{"formula": "In4GaAs3Sb2", "sg": "R3m", "case": "(11-20) surface, 6.6 Å film", "xc": "LDA", "conduction band minimum below the vacuum level [eV]": 4.6}